First-principles data

Task: estimate the r2SCAN ΔSCF on r2SCAN+rVV10 geometries result for an N atom (bonded to 2 C and Sn; N-C 1.45 Å, N-Sn 2.07 Å) of intact adsorbed Sn(NMe2)4 on bare cubic TaN(100), distorted (coverage 0.65 per nm²) (remark: not checked against measurements; the thin slab distorts; the surface is metastable, as it has a lower form; the slab is probably too thin, so it may be 0.4 eV off; at best metastable, as a reacted form is lower).
Answer: initial-state part of the N 1s shift (relative to N bonded to 2 C and Sn in gaseous Sn(NMe2)4, after adding the adsorbate-free surface's work function) 0.40 eV

Q: What does r2SCAN ΔSCF on r2SCAN+rVV10 geometries give for an N atom (in C16H40N4Ta, which has no bond to the surface; bonded to C and Ta) of reacted Ta(NtBu)(NEt2)3 (turned into C16H40N4Ta (with H from the slab, with no bond to the surface)) on H/Ru(0001) (1 ML, fcc hollow) (coverage 0.63 × 10¹⁴ cm⁻²) (remark: not checked against measurements; other products may be lower)?
A: The initial-state part of the N 1s shift (relative to N bonded to C and Ta in gaseous Ta(NtBu)(NEt2)3, after adding the adsorbate-free surface's work function) is 2.43 eV.